rev-vdW-DF2//r²SCAN+rVV10 gives the reaction N-SiCl3* + NH2 → N-SiCl2(NH2)* + Cl (ligand's substitution by a radical; following N-H* + SiCl4 → N-SiCl3* + HCl; the grafted Si is bonded to one NH of the surface) on β-Si3N4(0001), surface coverage 6.0 NH2 nm⁻² and 6.0 NH nm⁻² (1.50 nm² cell) (remark: not checked against measurements) an energy of reaction between isolated reactants and isolated products of 0.03 eV, a reaction energy at the most stable site found, from separated reactants to separated products of -0.03 eV, a ΔE_rxn from the separated reactants to the adsorbed products, prior to desorption of -1.58 eV and a ΔE_des of the gaseous product of 1.61 eV.
r²SCAN+rVV10//rev-vdW-DF2 predicts that the decomposition of chemisorbed or physisorbed CH2C(CH)O to surface-bound CH2C(C)O and H on Al/Ru-terminated RuAl(110) (remark: not checked against measurements; the slab's lower magnetic state isn't used) has a reaction energy with each species adsorbed separately of -0.09 eV.
HSE06-D3(BJ)//r²SCAN+rVV10 gives the ligand transfer F* + TiCl4 → Cl* + TiFCl3, which hands Cl to a top In atom (originally bonded to 6 F; already with 2 Cl in place of as many F) on (01-12)-oriented InF3 surface (1.17 nm² cell) (remark: not checked against measurements; the ligand ends on another atom) an E_rxn, isolated reactants to isolated products of -0.26 eV.
r²SCAN+rVV10 predicts that the reaction Si-O + H2 → Si-H + H-O of one molecule with one Si-O bond in SiO2 (amorphous, densified) (lowest found in a search over such bonds) (remark: this method missed its lab check on reaction energies; the glass is a bond-switching model) has a reaction energy ΔE referenced to the isolated molecule and the bare glass, negative if favorable of 0.28 eV.
RPBE//rev-vdW-DF2 gives the reaction (EtCp)* → CH3CH2CCHCHCHCH* on Co/Si-terminated CoSi2(110) (remark: not checked against measurements) a reaction energy with each species adsorbed separately of 0.34 eV.
rev-vdW-DF2 gives the decomposition of surface-bound CH4 to surface-bound CH3 and hydrogen adatom on Ir(100) (remark: not checked against measurements) a reaction energy with each species adsorbed separately of -0.41 eV.
HSE06-D3(BJ)//r²SCAN+rVV10 with a ωB97M-V cluster correction gives the etch step (*Ge)(*Si)SiF2 + F(g) → (*Ge)SiF3 + *Si• (F• breaking the Si-Si back bond; once the site has reacted with 1 F2; Ge in place of one of the site's Si neighbours) on Si(100) 2×1 with both atoms of every dimer bearing one F (1.18 nm² cell) (remark: not checked against measurements; the path was followed in a higher electronic state) a reaction energy relative to the separated reactants of -3.98 eV.
r²SCAN+rVV10 gives the reaction GeH4 → GeH3* + H* (dissociative adsorption) on bare Pt(111) facet (1.07 nm² cell) (remark: not checked against measurements; its electronic state is in doubt) a best-site reaction energy, separated reactants to product (best of the sites found) of -1.92 eV.
RPBE//r²SCAN+rVV10 gives the reaction O-H* + MgCp2 → O-Mg(C5H5)* + CpH (first ligand exchange) on hydroxylated m-HfO2(-111) slab carrying 2.3 terminal OH and 2.3 bridging OH groups per square nanometre (1.31 nm² cell) (remark: not checked against measurements; other bonds change too) an E(separated products) − E(separated reactants) of -0.52 eV, an energy of the adsorbed products relative to the separated reactants, prior to desorption of -0.05 eV and an energy required to desorb the gaseous product of -0.47 eV.
r²SCAN+rVV10 gives the reaction CH3* + H* → CH4(g) (recombinative desorption) at two bonded surface atoms (Al-CH3 and As-H) on otherwise clean GaAs(110) (1.35 nm² cell) (remark: not checked against measurements) a net reaction energy to the desorbed, separated products of 0.12 eV, an energy change of reaction up to the adsorbed products of -0.07 eV and a ΔE_des of the gaseous product of 0.20 eV.
RPBE//rev-vdW-DF2 predicts that the reaction SiF3CH3* → CH3* + SiF3* on Mo/Si-terminated tetragonal MoSi2(110) (remark: not checked against measurements) has a reaction energy with each species adsorbed separately of 0.06 eV.
rev-vdW-DF2 on r²SCAN+rVV10 geometries gives the reaction Al-O + CH3OH → Al-OCH3 + H-O of one molecule with one Al-O bond in vitreous LaAlO3 (at one 1.72 Å bond picked for a low transition state, with the attacked Al bonded to 4 O, and the leaving O to 1 Al and 2 La at angles of 103° and 143° to the bond) (remark: the same calculation in r2SCAN+rVV10 missed its lab check on reaction energies; a learned potential made the glass; other bonds change too; the search is unsure in glasses with a metal; the attacked bond doesn't fully break) a reaction energy ΔE referenced to the isolated molecule and the bare glass, negative if favorable of 0.68 eV.
r²SCAN+rVV10//rev-vdW-DF2 gives dissociation of adsorbed AlCl2I into AlClI* and Cl* on Al-terminated NiAl(100) (remark: this method puts whole depositions too far uphill) a reaction energy with each species adsorbed separately of -0.02 eV.
r²SCAN on r²SCAN+rVV10 geometries predicts that the reaction Si-O + HCl → Si-Cl + H-O of one molecule with one Si-O bond in borophosphosilicate glass (Si28B6P4O75, B:P:Si = 3:2:14) (mean over 3 typical bonds) (remark: the same calculation in r2SCAN+rVV10 missed its lab check on reaction energies; the glass is a bond-switching model; at some sites the attacked bond doesn't fully break) has a reaction energy ΔE referenced to the isolated molecule and the bare glass, negative if favorable of 1.41 eV.
rev-vdW-DF2 gives the reaction H2* → 2 H* on Si-terminated NiSi2(111) precovered with 7.8 Cl per nm² (1.15 nm² cell) (remark: not checked against measurements) a reaction energy with each species adsorbed separately of 0.32 eV.
optB88-vdW//rev-vdW-DF2 gives the reaction Al(N(CH3)2)3Cl* → Al(N(CH3)2)3* + Cl* on Al/Cu-terminated θ-CuAl2(101) (remark: this method puts whole depositions too far uphill; the surface itself rearranges) a reaction energy with each species adsorbed separately of -0.01 eV.